Calculated properties

TaMn2Ga5 (I4/mmm) by DFT (r2SCAN) → magnetisation 0.60 T, spin polarisation at Fermi level -5 %
Ba2ScCmO6 (Fm-3m) by DFT (r2SCAN) → volume 15.2 Å³ per atom